DFT results

Compound; Case; Theory; Length of the O–H bond to the most positive H atom [Å]; Vibrational zero-point energy [kJ mol⁻¹]; Number of atoms directly bonded to the lanthanum atom
monoanion [LaF₃(OH)(H₂O)₃]⁻ in water solution; distorted capped trigonal prismatic, singlet; B3LYP-D4/C-PCM with no outer waters; 0.969; 225.4; 7